LiAl5O2N4 [P2/m] / r²SCAN / volumetric mass density 3.07 g/cc / formation energy with respect to competing phases 22 meV per atom / crystal binding energy relative to isolated atoms 5.75 eV/atom
Hf₅Au₂Zn [P4/nmm, tetragonal] / r²SCAN / volumetric mass density 14.26 g/cc / formation energy with respect to competing phases 35 meV per atom / crystal binding energy relative to isolated atoms 5.43 eV/atom / electronic DOS g(E_F) 0.39 per eV per atom